{"formula": "Au2 Ca2 Pb1", "sg": "P4/mbm, No. 127", "case": "(100) face, 11.7 Å film", "xc": "PBE+D3", "remark": "doubtful: it includes the strain energy of another functional's geometry", "surface energy [J/m2]": 1.16}
{"formula": "Al4 Sr1", "sg": "I4/mmm, No. 139", "case": "(100) face, 8.8 Å film", "xc": "GGA-PBE", "remark": "doubtful: it includes the strain energy of another functional's geometry", "surface energy [J/m2]": 0.86}
{"formula": "TiNbO4", "sg": "I-4m2", "case": "(100) surface, 3.9 Å film", "xc": "PET-OMat-S (machine-learned potential)", "surface energy [J/m2]": 0.52}
{"formula": "fcc Ni", "case": "(110) face, 14.7 Å film", "xc": "EAM (force field)", "surface energy [J/m2]": 1.72, "measured": "Ni (Fm-3m): mean surface energy 2.3 J/m²"}
{"formula": "Sc4AlN5", "sg": "Immm", "case": "(010) surface, 8.9 Å film", "xc": "PET-OMat-S+D3(BJ) (machine-learned potential)", "surface energy [J/m2]": 1.61}
{"formula": "Nb1 P1 Se1", "sg": "Immm, No. 71", "case": "(100) face, 6.9 Å film", "xc": "PET-OMat-S (machine-learned potential)", "surface energy [J/m2]": 1.07}
{"formula": "Hg", "sg": "P6/mmm", "case": "(11-20) surface, 8.4 Å film", "xc": "PET-OMat-S (machine-learned potential)", "surface energy [J/m2]": 0.05}
{"formula": "Ag2CO3", "sg": "P21/m", "case": "(001) surface, 9.8 Å film", "xc": "r²SCAN+D3(BJ)", "surface energy [J/m2]": 0.64}
{"formula": "AuInSe2", "sg": "R3m", "case": "(11-20) surface, 6.5 Å film", "xc": "GGA-PBEsol", "surface energy [J/m2]": 0.25}
{"formula": "Al4 Cu1 Pt1", "sg": "I422, No. 97", "case": "(100) face, 6.1 Å film", "xc": "GGA-PBEsol", "surface energy [J/m2]": 1.56}
{"formula": "RuNiAgAl2", "sg": "I4mm", "case": "(110) surface, 6.3 Å film", "xc": "GGA-PBEsol", "surface energy [J/m2]": 1.92}
{"formula": "hcp Fe", "sg": "P6_3/mmc, No. 194", "case": "(10-10) face, 17.0 Å film", "xc": "EAM (force field)", "surface energy [J/m2]": 1.53, "measured": "Fe (Im-3m): mean surface energy 1.95 J/m² (in ultra high vacuum or helium)"}